First-principles data

Crystal, Case, Method, Remark, "Segregation energy from its most stable form, off the lattice sites beside an empty Cu site, in bulk CuAl2 (negative if bound) (most stable site) [eV]"
Cl in place of Cu at the metastable CSL interface of Al-terminated θ-CuAl2 (001) and N-terminated TaN (0001) in the WC structure type, "one solute atom per 1.08 nm², matched at 3:15 surface cells, rotated by 15°, TaN strained by 0.1% and -3.7%", r2SCAN, "not checked against measurements; an idealized interface, with no sites tried inside the TaN; the clean interface may be only metastable; a lower structure may exist; the solute relaxes over 1 Å off that site", -2.67